Calculated properties

- SrZrO3 [C2/m]: HSE06+BSE binding energy E_b of the lowest-energy direct exciton 0.675 eV, real part of the complex refractive index at 589 nm with excitonic effects 2.011
- Ti4C3N [P4/mmm]: r2SCAN meta-GGA mean density of states in a window of roughly ±0.2 eV centred on E_F 0.226 states/eV per atom
- BaLi2HfSe3S [Cm]: DD-RSH-CAM calculated lowest direct band-gap energy E_dir 4.005 eV
- Mn2CoZn [P4mm], +0.75% biaxial strain in the (100) plane: rev-vdW-DF2 net magnetization 1.64 Bohr magnetons per atom